Simulation summary

hexagonal Sc3NiIn5 in No. 189
functional: r2SCAN meta-GGA
intraband plasma frequency: 2.53 eV
v_F,rms: 3.81 ×10⁵ m/s
figure of merit ρ_0λ: 31.4 ×10⁻¹⁶ Ω m²
minimum unscreened plasma frequency: 2.21 eV
highest plasma frequency ω_p in any direction: 2.67 eV
product of bulk resistivity and mean free path (ρ_0λ) along the optimal axis: 29.3 ×10⁻¹⁶ Ω m²

rhombohedral Ca2BiSb in No. 160
functional: r²SCAN+rVV10
intraband plasma frequency: 0.56 eV
v_F,rms: 2.08 ×10⁵ m/s
figure of merit ρ_0λ: 363 ×10⁻¹⁶ Ω m²
minimum unscreened plasma frequency: 0.45 eV
highest plasma frequency ω_p in any direction: 0.73 eV
product of bulk resistivity and mean free path (ρ_0λ) along the optimal axis: 227 ×10⁻¹⁶ Ω m²

trigonal Ca9Sn3N2 in No. 164
functional: r2SCAN meta-GGA
intraband plasma frequency: 2.11 eV
v_F,rms: 3.09 ×10⁵ m/s
figure of merit ρ_0λ: 38.9 ×10⁻¹⁶ Ω m²
minimum unscreened plasma frequency: 1.92 eV
highest plasma frequency ω_p in any direction: 2.20 eV
product of bulk resistivity and mean free path (ρ_0λ) along the optimal axis: 35.4 ×10⁻¹⁶ Ω m²

Sc2Mg2Zn15 in R-3m
functional: r2SCAN meta-GGA
intraband plasma frequency: 4.13 eV
v_F,rms: 6.22 ×10⁵ m/s
figure of merit ρ_0λ: 19.1 ×10⁻¹⁶ Ω m²
minimum unscreened plasma frequency: 4.04 eV
highest plasma frequency ω_p in any direction: 4.30 eV
product of bulk resistivity and mean free path (ρ_0λ) along the optimal axis: 18.5 ×10⁻¹⁶ Ω m²